compound & symmetry & case & theory & remark & result \\
\hline
monoclinic MnPdO$_{4}$ & C2/m & two-dimensional crystal, 1 layer & r2SCAN+rVV10 & not the ground state & magnetic moment per atom 0.50 μB per atom \\
monoclinic MnPt$_{2}$Se$_{6}$ & C2/m & - & rVV10 & - & atomic volume 22.9 Å³ per atom \\
monoclinic Ag$_{2}$SiSe$_{3}$ & Cm & - & HSE06 & - & computed energy gap 0.60 eV \\
Ca$_{3}$Mg$_{2}$Al$_{7}$ & - & (100)-oriented film, about 14 Å thick (on the ordered crystal's own axes), with Sn for the outermost Al & LDA & doubtful: a label or description may not fit the structure that was computed & work function 3.64 eV \\
ZnCdSnGeAs4 & P1 & - & vdW-DF3-opt1 & doubtful: it includes the strain energy of another functional's geometry & E$_{f}$ -0.08 eV atom⁻¹ \\
GdPt$_{2}$In & - & (10$\bar{1}$0)-oriented film, about 8 Å thick, with Y for the outermost Gd & r²SCAN & doubtful & near-Fermi-level density of states (DOS, window half-width ≈ 0.2 eV) 0.484 states/eV per atom \\
Ti3Pt2PdZn2Al & Amm2 & - & PBEsol & without LO-TO splitting & highest-frequency Γ mode without LO–TO splitting 345 cm⁻¹ \\
tetragonal Ca$_{2}$Rh$_{4}$AlSi$_{3}$ & P$\bar{4}$m2 & neutral vacant silicon site (Va$_{\mathrm{Si}}$) (5-fold site), 40-atom cell & r²SCAN & - & average outward displacement of the defect's nearest neighbors -0.003 angstrom; largest displacement of a host atom 0.082 angstrom \\
monoclinic LaAgGeTe$_{3}$ & P2$_{1}$/m & neutral antisite germanium on the tellurium sublattice (Ge$_{\mathrm{Te}}$) (next to 1 Ag, 2 Ge and 3 La), 24-atom cell & r2SCAN+SOC & - & computed largest energy gap near the Fermi level 0.605 eV; computed E$_{gap}$ (HOMO-LUMO) 0.000 eV \\
In2AlPAs2 & P3m1 & Hg substituting for Al (next to 1 As and 3 P), 1 in 8 & r²SCAN & - & computed largest energy gap near the Fermi level 0.810 eV; computed E$_{gap}$ (HOMO-LUMO) 0.000 eV \\
Sc5Sb4S & I4/mmm & (110) surface, 11.4 Å film & SOGGA & - & work function 4.05 eV \\
tetragonal NiCo$_{2}$Te$_{4}$ & I4$_{1}$/amd & neutral vacant nickel site (Va$_{\mathrm{Ni}}$), 28-atom cell & LDA & - & near-Fermi-level density of states (DOS, window half-width ≈ 0.4 eV) 0.534 states/eV per atom \\
monoclinic ZrTiSe$_{4}$ & P2/m & rhodium at the titanium position (Rh$_{\mathrm{Ti}}$), 25% Rh & r2SCAN-L & - & near-Fermi-level density of states (DOS, window half-width ≈ 0.4 eV) 0.275 states/eV per atom \\
TaFePt2 & P4/mmm & neutral Pt vacancy, 32-atom cell & PBEsol & - & average outward displacement of the defect's nearest neighbors -0.057 angstrom; largest displacement of a host atom 0.111 angstrom \\
tetragonal Ru$_{4}$FeAl$_{5}$(1 1 0) surface & P4/mmm & 4.2 Å film & PBEsol & - & surface energy σ 2.49 J m⁻² \\
cubic V$_{6}$CrGa & Pm$\bar{3}$ & indium at the gallium position (In$_{\mathrm{Ga}}$), 1 in 4 & PBEsol & - & ΔE$_{sub}$ 1.54 eV \\
Mn4GeS8 & F-43m & - & SevenNet-0 (machine-learned potential) & - & E$_{f}$ -0.57 eV atom⁻¹ \\
orthorhombic Pd$_{2}$B & Pnnm & gallium at the palladium position (Ga$_{\mathrm{Pd}}$), 1 in 16 & PBEsol & - & near-Fermi-level density of states (DOS, window half-width ≈ 0.4 eV) 0.243 states/eV per atom \\
RaO & Fm-3m & (110) surface, 4.0 Å film & HSE06 & - & electron affinity 1.07 eV \\
tetragonal BaSr$_{3}$Pd(1 0 0) surface & I4mm & 9.1 Å film & r²SCAN & - & nearest-neighbor distance averaged over all atoms 3.007 angstrom; film thickness t from the outermost nuclear positions 6.522 angstrom; min. internuclear distance 2.973 angstrom \\
orthorhombic Mn$_{3}$C & Pnma & - & MVS & - & computed energy gap 0.00 eV \\
Heusler TiPd$_{2}$Sn(1 1 0) surface & - & 4.5 Å film & r²SCAN & - & near-Fermi-level density of states (DOS, window half-width ≈ 0.2 eV) 0.892 states/eV per atom \\
orthorhombic La$_{4}$Ce$_{2}$CoSn$_{2}$ & Amm2 & - & PBEsol & - & atomic volume 27.8 Å³ per atom \\
tetragonal SrAcFeO$_{4}$ & I4mm & neutral hydrogen interstitial (H$_{\mathrm{i}}$), 35-atom cell & HSE12 & - & net μ$_{spin}$ per cell 24 Bohr magnetons; highest spin moment of any atom 4.133 Bohr magnetons \\
tetragonal TiNbMnRu(1 1 0) surface & P4mm & 19.3 Å film & LDA & doubtful: it includes the strain energy of another functional's geometry & surface energy σ 2.92 J m⁻² \\
triclinic Sr$_{2}$CaIn$_{2}$As$_{4}$ & P$\bar{1}$ & neutral antisite indium on the arsenic sublattice (In$_{\mathrm{As}}$) (next to 1 Ca, 3 In and 3 Sr), 36-atom cell, from the pure elements & HSE06 & doubtful: it includes the strain energy of another functional's geometry & E$_{form}$ 2.15 eV \\
Ca3ZnAl3Ge2 & P31m & Cu substituting for Ge, 1 in 6 & HSE12s & - & near-Fermi-level density of states (DOS, window half-width ≈ 0.4 eV) 0.280 states/eV per atom \\
monoclinic C$_{3}$Se$_{2}$Cl$_{4}$ & P2$_{1}$/m & neutral vacant chlorine site (Va$_{\mathrm{Cl}}$) (site 3 of 3), 36-atom cell & r2SCAN+rVV10 & - & net μ$_{spin}$ per cell 1 Bohr magnetons; highest spin moment of any atom 0.374 Bohr magnetons \\
orthorhombic Cd$_{5}$S$_{3}$SeTe(0 1 0) surface & Imm2 & 8.5 Å film & HSE06 & - & computed E$_{g}$^dir 1.822 eV \\
rhombohedral RbTlBr$_{3}$ & R$\bar{3}$ & mercury at the thallium position (Hg$_{\mathrm{Tl}}$) (site 1 of 2), 1 in 6 & PBEsol & doubtful & ΔE$_{sub}$ 0.73 eV \\
ε-InSe & - & cadmium at the indium position (Cd$_{\mathrm{In}}$) (site 2 of 2), 1 in 16 & r2SCAN+rVV10 & doubtful & ΔE$_{sub}$ 0.83 eV \\
tetragonal CrPd$_{2}$Au & P4/mmm & - & PET-OMat-S (machine-learned potential) & - & bulk elastic modulus 121 GPa \\